Calculated properties

With GGA-PBEsol, we obtain for the band of the Si-O stretch of OH bonded to Si (mixed with the motion of the slab's own bonds; the lower in wavenumber of 2 such; one mode per cell) at the reacting site before the step O-HfCl3* + N2H4 → O-HfCl2(NHNH2)* + HCl (earlier: HfCl4 binds at O-H and loses Cl as HCl) on hydroxylated (101) face of α-cristobalite SiO2 with 4.9 OH nm⁻² present as single silanols (supercell cross-section 1.6 nm²) (remark: not checked against measurements) an IR band intensity per simulation cell (electric field along the surface normal) of 80 km/mol.